crystal	space group	functional	calculated widest gap near the Fermi level [eV]	calculated gap between filled and empty levels [eV]
SrVZnF6	P312	SOGGA	0.442	0.442